Simulation summary

1. N3WY [Pm]: r2SCAN meta-GGA minimum first-shell coordination distance d_min of Y 2.271 Å, distance from Y to its farthest first-shell neighbor 2.377 Å